formula, space group, case, method, remark, result
Mg2O8Ti3, "P6_3mc, #186", -, r2SCAN meta-GGA, -, electronic permittivity by r2SCAN 4.58
A15 CoV3, -, -, r2SCAN meta-GGA, -, net moment 0.0 μB/atom
CaHgSn, "P6_3mc, #186", -, "r2SCAN+rVV10, with independent particles", -, film's extinction coefficient k at 248 nm 2.36; film's refractive index n at 248 nm 1.08
Chevrel-phase Mo6S8Sm, -, -, r2SCAN meta-GGA, -, width of the hyperbolic range of photon energy 0.00 eV; chroma C* 4; lightness L* 72.6; redness a* -1; yellowness b* 4; least plasma energy over polarisations 1.02 eV
HgO4S, "Pmn2_1, #31", -, r2SCANh, without LO-TO splitting, top optical phonon 1152 cm-1
O12SbSc6, "R-3, #148", -, r2SCAN meta-GGA, the magnetic order is undecided, largest atomic moment 0.11 μB; magnetisation 0.05 T; size of the spin polarisation at Fermi level 93 %; lead of parallel spins over the best other order 3 meV per magnetic atom
Co15Fe2La2, "R-3m, #166", (11-20) facet, r2SCAN meta-GGA, -, surface energy 2.0 J/m2
Au3Pd2Sr3, "P-62m, #189", -, r2SCAN meta-GGA, -, energy of formation -0.7 eV/atom
Ba2ScAs2, Ibam, -, r2SCAN meta-GGA, -, energy of formation -1.3 eV/atom
Ba2Si5N8, Pmn21, -, DD-r2SCANH with spin-orbit coupling, -, excess of the least direct gap over the band gap by DD-r2SCANH 0.00 eV
HfN2Sc2, "R-3m, #166", -, GGA-PBEsol, -, density 7.10 g/cm³; energy above competing phases 43 meV/atom; states at Fermi level 0.37 per eV per atom
AgCdGaTe3, "Cc, #9", -, TASK, -, calculated excess of the least direct gap over the band gap in TASK 0.00 eV